DFT results

crystal, symmetry, method, result
Cd2Zn5Te7, R3m, Stillinger-Weber (force field), elastic stiffness c44 17.13 GPa; ν_VRH 0.319; v_L (polycrystal) 3.673 km s⁻¹; isotropic aggregate V_S 1.893 km s⁻¹; θ_D from elastic constants 203.3 K
ZnHfO₃, R3̄, DFT-PBEsol, elastic stiffness c44 26.64 GPa; maximum phonon frequency at Γ (simulation cell) 655.2 cm-1; ν_VRH 0.391; v_L (polycrystal) 5.118 km s⁻¹; isotropic aggregate V_S 2.168 km s⁻¹; θ_D from elastic constants 323.8 K
CdTaN₂, P4/mmm, PET-OMat-S (machine-learned potential), elastic stiffness c44 89.60 GPa; ν_VRH 0.310; v_L (polycrystal) 5.760 km s⁻¹; isotropic aggregate V_S 3.020 km s⁻¹; θ_D from elastic constants 440.3 K
ZrSi₅N₈, R3̄m, PET-MAD-S 1.6+D3(BJ) (machine-learned potential), elastic stiffness c44 189.1 GPa; ν_VRH 0.197; v_L (polycrystal) 10.93 km s⁻¹; isotropic aggregate V_S 6.718 km s⁻¹; θ_D from elastic constants 1055 K